Task: estimate the DFT-HSE06 result for CsPb2F5 (I4/mmm).
Answer: calculated widest gap near the Fermi level 4.925 eV and calculated gap between filled and empty levels 4.925 eV

Q: What does DFT-PBEsol give for Br replacing Te in rhombohedral Hf2Te3 (R-3) (substitution level 1/18)?
A: The substitution energy is 0.1 eV.

Q: What does PET-OMat-S (machine-learned potential) give for a neutral W vacancy (site 1 of 2) in orthorhombic TiTaW2Co12 (Amm2) (32-atom supercell, referenced to the pure elements)?
A: The formation energy is 3.3 eV.

Q: What does DFT-HSE06 give for Sn replacing In (site 2 of 6) in rhombohedral In6Al2P7Sb (R3m) (substitution level 1/18) (remark: doubtful)?
A: The net spin moment of the cell is 0.000 μB and the largest spin moment on one atom is 0.000 μB.

Task: estimate the EV93 result for a (100)-cut slab of Ti2Al3 (t_film ≈ 8 Å, surface ∥ parent {110}_cubic, outermost Al → Ge).
Answer: work function 3.4 eV

Task: estimate the DFT (LDA) result for Ba2HfTe4 (P21/m).
Answer: calculated widest gap near the Fermi level 1.426 eV and calculated gap between filled and empty levels 1.426 eV

Q: What does SOGGA give for Cu replacing Fe (next to 8 Fe) in tetragonal Fe9PtNi2 (P4/mmm) (substitution level 1/18) (remark: doubtful: the cells may differ in a second way, such as a distortion that only some of them made, so their differences needn't come from the stated change)?
A: The net spin moment of the cell is 42.61 μB.

Q: What does B3LYP give for a neutral Te vacancy in trigonal Mo2SSe2Te (P3m1) (24-atom supercell)?
A: The calculated widest gap near the Fermi level is 1.413 eV and the calculated gap between filled and empty levels is 1.413 eV.

Q: What does WC give for a (0001)-cut slab of Au3Sb2 (ca. 8 Å thick) (remark: doubtful: the pseudopotential, basis or grid may have caused an error)?
A: The work function is 3.9 eV.

Task: estimate the TM result for tetragonal SrPt2GaAl (I-4m2) (remark: doubtful: it includes the strain energy of another functional's geometry).
Answer: formation energy -0.8 eV per atom

Q: What does HISS give for the (110) surface of YZrZn2 (P4/mmm) (7.2 Å film)?
A: The calculated band gap is 0.0 eV.

Q: What does r²SCAN+rVV10 give for the tetragonal NbAlC(110) surface (P4/nmm) (film 8.9 angstroms in thickness)?
A: The surface energy is 1.5 J/m².

Task: estimate the DFT-HSE06 result for the rhombohedral Hg2Zn3Se2Te3(11-20) surface (R3m) (film 6.5 angstroms in thickness).
Answer: ionization potential 5.8 eV

Task: estimate the DFT-HSE06 result for a neutral Ge-on-Pd antisite (14-fold site) in tetragonal La2Pd5Ge2 (P4/mmm) (36-atom supercell).
Answer: density of states within about 0.4 eV of the Fermi level 0.314 states/eV per atom

Task: estimate the vdW-DF2 result for Sb replacing Sn (site 3 of 3) in monoclinic TiSn3S4Se4 (Pm) (substitution level 1/6) (remark: doubtful: it includes the strain energy of another functional's geometry).
Answer: substitution energy 0.6 eV

Q: What does DFT-PBEsol give for tetragonal Ga4PBiSb2 (P-42m)?
A: The formation energy is -0.1 eV per atom.